r²SCAN gives Ca3AuGa3Ge2 (space group P-62m) a computed band gap with spin-orbit coupling of 0.00 eV.
r²SCAN predicts that NpMn$_{2}$Ge$_{2}$ (space group No. 139) has a computed band gap with spin-orbit coupling of 0.00 eV.
r²SCAN predicts that U3Np2P2 (space group C2/m) has a computed band gap with spin-orbit coupling of 0.00 eV.
r²SCAN predicts that La3Au2Ge2 (space group C2/m) has a computed band gap with spin-orbit coupling of 0.00 eV.
r²SCAN gives PtGe4 (space group Ccce) a computed band gap with spin-orbit coupling of 0.00 eV.
r²SCAN predicts that LaNiAuSi$_{2}$ (space group No. 119) has a computed band gap with spin-orbit coupling of 0.00 eV.
r²SCAN predicts that Pt$_{2}$SnS$_{3}$ (space group No. 164) has a computed band gap with spin-orbit coupling of 0.00 eV.
r²SCAN gives W4Mo3 (space group C2/m) a computed band gap with spin-orbit coupling of 0.00 eV.
r²SCAN predicts that CaCuSn (space group No. 44) has a computed band gap with spin-orbit coupling of 0.00 eV.
r²SCAN predicts that Ta$_{2}$NbMn$_{9}$ (space group No. 1) has a computed band gap with spin-orbit coupling of 0.00 eV.
HSE gives zinc blende SnGe a computed band gap with spin-orbit coupling of 0.00 eV.
r²SCAN predicts that TaPdSi (space group No. 62) has a computed band gap with spin-orbit coupling of 0.00 eV.
r²SCAN predicts that Pa$_{3}$PuO$_{8}$ (space group No. 221) has a computed band gap with spin-orbit coupling of 0.00 eV.
r²SCAN predicts that BaInSn (space group No. 156) has a computed band gap with spin-orbit coupling of 0.00 eV.
r²SCAN predicts that TiCoIr$_{2}$ (space group No. 123) has a computed band gap with spin-orbit coupling of 0.00 eV.
r²SCAN gives LaAu$_{2}$ (space group No. 191) a computed band gap with spin-orbit coupling of 0.00 eV.
HSE predicts that Pd$_{5}$SnTe$_{2}$ (space group No. 139) has a computed band gap with spin-orbit coupling of 0.00 eV.
HSE predicts that Sc$_{2}$BiP (space group No. 166) has a computed band gap with spin-orbit coupling of 0.00 eV.
r²SCAN gives Ni$_{3}$SnS$_{4}$ (space group No. 5) a computed band gap with spin-orbit coupling of 0.00 eV.
r²SCAN gives CsCoNp$_{2}$S$_{4}$ (space group No. 63) a computed band gap with spin-orbit coupling of 0.00 eV.
HSE predicts that TlMo$_{3}$Te$_{3}$ (space group No. 176) has a computed band gap with spin-orbit coupling of 0.00 eV.
r2SCAN+rVV10 predicts that CrTeS4 (space group P2/m) has a computed band gap with spin-orbit coupling of 0.00 eV.
HSE predicts that AuInTe$_{2}$ (space group No. 156) has a computed band gap with spin-orbit coupling of 0.00 eV.
HSE predicts that ThIrBi (space group No. 216) has a computed band gap with spin-orbit coupling of 0.00 eV.